Simulation summary

- Cu in Fm-3m, adsorbed atomic Br on the (111) surface, non-reconstructed (332) vicinal, 11.7 Å terraces separated by close-packed type-B steps with triangular microfacets, Br at the step in 2-fold coordination with edge Cu, Br–Br spacing 7.6 Å along the step: DFT (PBEsol) height above the unrelaxed step edge 1.82 Å, offset from the unrelaxed step edge towards the lower terrace 0.57 Å, shortest Br-Cu distance 2.35 Å